DFT results

Sr3Se2Te (space group P-3m1)
functional: DFT-LDA
θ_D from the mean sound velocity: 253.4 K

Al5N2P3 (space group R3m)
functional: HSE03
calculated band gap: 0.41 eV

Al2TeS (space group R3m)
functional: OFR2
density of electronic states g(E) within roughly 0.2 eV on either side of the Fermi level: 0.214 states/eV per atom
Fermi velocity averaged over the Fermi surface: 6.021 10⁵ m/s

ZrPd3 (space group Pm-3m)
functional: r²SCAN
remark: without LO-TO splitting
highest phonon wavenumber at q = 0 (without LO–TO splitting): 196 cm-1